Computed values

DFT (PBEsol) predicts that orthorhombic phosphorus pentaselenide [Fdd2, No. 43] (-2.4% (100) biaxial strain) has a theoretical band gap of 0.5 eV.
HSE06@PBE predicts that orthorhombic ZrSi2O6 [C222, No. 21] (-3% (100) biaxial strain) has a theoretical band gap of 6.8 eV.
DFT (PBE) predicts that hexagonal AlMoTi2C2 [P6_3mc, No. 186] (under an applied pressure of 2.5 GPa) has a theoretical band gap of 0.0 eV.
DFT (PBEsol) predicts that orthorhombic Ti3Hf2N5 [Immm, No. 71] (-1.5% (010) biaxial strain) has a theoretical band gap of 0.0 eV.
HSE03 gives triclinic MoKS2 [P-1, No. 2] (ε_[100] = -1%, uniaxial) a theoretical band gap of 1.3 eV.
HSE06@PBE gives CsKHCl [P4mm] (+1.2% uniaxial strain along [001]) a theoretical band gap of 3.9 eV.
GW (G0W0@PBE) predicts that CdSe [F-43m] (on the lattice of CdS) has a theoretical band gap of 1.6 eV. In the lab, unstrained CdSe (zincblende, F-43m) shows a band gap of 1.7 eV (300 K).
DFT (PBEsol) predicts that tetragonal NbZrHfVO8 [I-4, No. 82] has a theoretical band gap of 0.0 eV.
DFT (PBEsol) predicts that rhombohedral GeSi3 [R3m, No. 160] (ε_[0001] = -2.4%, uniaxial) has a theoretical band gap of 0.2 eV.
PBE0 gives trigonal ZnMgO2 [P3m1, No. 156] (ε_[11-20] = +3%, uniaxial) a theoretical band gap of 4.1 eV. Experiment gives Mg0.5Zn0.5O (alloy) a band gap of 4.5 eV (film).
r2SCAN meta-GGA predicts that WSnS4 [Imma] (-0.5% uniaxial strain along [010]) has a theoretical band gap of 0.0 eV.
r2SCAN meta-GGA predicts that orthorhombic Zr2PbSrO6 [Pmm2, No. 25] has a theoretical band gap of 3.9 eV.